Computed values

Formula & System & Method & Remark & d(N_ads–Si_surf), shortest [Å] & Nearest-neighbour distance from adsorbate Si to surface Si [Å] & d(Si_ads–Ni_surf), shortest [Å] & d(H_ads–Ni_surf), shortest [Å] & Adsorbate C–N bond length [Å] & Adsorbate N–Si bond length [Å] \\
\hline
adsorbed SiH$_3$N(CH$_3$)$_2$ on iPr-dad-precovered (0.6 nm⁻²) Ni/Si-terminated NiSi(111) & 1.54 nm² cell, iPr-dad: 1,4-diisopropyl-1,4-diazabutadiene & rev-vdW-DF2 & an adsorbed state may be short-lived & 1.89 & 2.40 & 2.50 & 1.58 & 1.48 & 2.18 \\